DFT results

- a-Al2O3 slab with 7.2 surface OH per nm², reaction O-H* + WCl5 → O-WCl4* + HCl, cell footprint 1.11 nm²: r²SCAN+rVV10 (remark: one patch of a glass that a learned potential made; the slab has a lower form) W-O distance of the bond formed in the reaction, in the product geometry 1.74 angstrom
- gas-phase dissociation SnH2(NMe3) → SnH(NMe3) + H: r²SCAN-D4//ωB97X-D3(BJ) (remark: not checked against measurements) D_0 2.69 eV
- a-HfO2 slab with 6.7 surface OH per nm², reaction O-H* + Hf(MeCp)2Me(OMe) → O-Hf(MeCp)2(OMe)* + CH4 (Hf(MeCp)2Me(OMe) = methoxo(methyl)bis(methylcyclopentadienyl)hafnium) at a full inhibitor layer of acetylacetone (enol) (bound by Hacac + OH* → C5H7O2* + H2O; 3.3 per nm²), cell footprint 1.19 nm²: HSE06-D3(BJ)//r²SCAN+rVV10 (remark: not checked against measurements; a higher saddle may lie on the way; a spectator ligand has slipped on or left its metal; a surface atom is drawn up, over an unknown barrier; an unconfirmed saddle; one patch of a glass that a learned potential made) ΔE_TS (vs. separated reactants) 2.03 eV, reaction barrier from the adsorbed state 2.85 eV, transition-state energy difference between the inhibited and uninhibited surfaces (inhibited − uninhibited, each at its best site) 2.70 eV
- amorphous In-Ga oxide (In:Ga = 1:5), O atom (bonded to 3 Ga; 3.94 Å from the defect) at an O vacancy holding two H (charge 0; as two H on metals; the missing O was bonded to 1 In and 3 Ga; nearest metals Ga at 2.1 Å, Ga at 2.1 Å, In at 2.3 Å, Ga at 2.8 Å and In at 3.5 Å): r2SCAN (remark: such values missed their lab check; a learned potential made the glass) ¹⁷O NMR quadrupolar coupling parameter C_Q 5.50 MHz, EFG tensor asymmetry 0.48